DFT results

| crystal | space group | system | theory | remark | result | lab value |
|---|---|---|---|---|---|---|
| C₂N₂O | Cmce | - | r2SCAN+D3(BJ) | - | effective mass of electrons 0.98 mₑ | - |
| LiMgIr8Zn2Ga4 | I4/mmm | - | MACE-MPA-0 (machine-learned potential) | - | lowest zone-centre optic mode frequency (negative when imaginary) 73.86 1/cm | - |
| IrCo4Ag3 | P3m1 | - | GGA-PBEsol | - | net spin moment 0.87 Bohr magnetons per atom | - |
| Pd₄In₃ | R-3 | - | PET-OMAD-S (machine-learned potential) | - | c44 18.71 GPa; ν_VRH 0.420; longitudinal wave speed cL in a polycrystal 3.788 km/s; transverse acoustic velocity vT in polycrystalline form 1.409 km/s; Debye temperature derived from elastic moduli 185.9 K | - |
| YGaSiGe | P4/mmm | - | r2SCAN meta-GGA | - | D(E) averaged from about 0.2 eV below to about 0.2 eV above EF 0.375 states/eV per atom | - |
| Al₃Cu₃SeS₅ | P31m | - | PET-OMat-S (machine-learned potential) | - | bulk modulus 86 GPa | - |
| W₃Nb | Cmcm | same cell size and shape as Ta₃Nb | r2SCAN meta-GGA | doubtful | D(E) averaged from about 0.2 eV below to about 0.2 eV above EF 0.352 states/eV per atom | - |
| LaPtAlGe | Cmcm | uniaxially strained by +2% along [010] | r2SCAN meta-GGA | - | atomic volume 21.1 Å^3/atom | - |
| Sb2OS2 | C2/m | - | DD-PBE0 | - | calculated energy gap 1.76 eV | - |
| FeIr₃ | Pm-3m | uniaxial [001] strain of +1.6%, laterally clamped | PBEsol+DMFT | - | long-time d-shell moment in the paramagnet (maximum over sites) 0.946 μB; largest equal-time local magnetic moment of any d shell 2.088 μB; quasiparticle mass enhancement 1/Z 1.471 | - |
| CaLa₂CoO₆ | R-3 | - | r2SCAN meta-GGA | - | atomic volume 12.7 Å^3/atom | - |
| HfTa2Si2 | P4/mbm | - | MACE-MPA-0 (machine-learned potential) | - | lowest zone-centre optic mode frequency (negative when imaginary) 86.19 1/cm | - |
| MgLaLuO₄ | Aem2 | 6 GPa | HSE06@PBE | - | calculated energy gap 5.85 eV | - |
| Ca₃HfSnO₇ | I4mm | - | GW (G0W0@r2SCAN) | - | calculated energy gap 4.92 eV | - |
| Ba₂Au₆Tl₅In | Pm | - | HSE06 hybrid DFT | - | D(E) averaged from about 0.4 eV below to about 0.4 eV above EF 0.343 states/eV per atom | - |
| NaGaO2 | P63/mmc | - | r2SCAN meta-GGA | - | volumetric mass density 4.214 g/cm³; average distance from each atom to its closest neighbor 2.038 Å; lattice parameter a 3.019 Å; c-axis lattice parameter 12.45 Å; mean distance d_avg of the 2 nearest atoms from the Na site 2.092 Å | NaGaO2 (β-NaFeO2 type, Pna21): density = 3.91 g/cm³ |
| Ti2Fe2RhPdAl2 | P-4m2 | - | GGA-PBEsol | - | atomic volume 13.1 Å^3/atom | - |
| Na₂TaBr₆ | Fm-3m | - | LAK | doubtful: it includes the strain energy of another functional's geometry | heat of formation -1.37 eV per atom | - |
| Ga4NAs3 | Cm | - | r2SCAN meta-GGA | - | shortest As nearest-neighbour distance 2.367 Å; distance from As to its farthest first-shell neighbor 2.552 Å | - |
| HfTa₄MoSi₄ | P4/m | - | MACE-MPA-0 (machine-learned potential) | - | heat of formation -0.57 eV per atom | - |
| C₄H₁₀Se | P2₁ | 1 GPa | DD-r2SCANH | - | calculated smallest direct gap 6.182 eV | - |
| Ga2Bi2Te5 | P-3m1 | - | r2SCAN+rVV10 | - | volumetric mass density 7.273 g/cm³; average distance from each atom to its closest neighbor 2.993 Å; lattice parameter a 4.286 Å; c-axis lattice parameter 17.16 Å; average first-shell bond length around the Te site 3.053 Å | - |
| Sc₂Zr₆AsP₃ | Amm2 | - | r2SCAN meta-GGA | - | calculated energy gap 0.00 eV | - |
| IrMoO5 | Amm2 | - | PET-OMat-S (machine-learned potential) | - | GH 79.93 GPa; E_Hill 208.8 GPa; ν_VRH 0.306; longitudinal wave speed cL in a polycrystal 6.625 km/s; transverse acoustic velocity vT in polycrystalline form 3.501 km/s; Debye temperature derived from elastic moduli 490.7 K | - |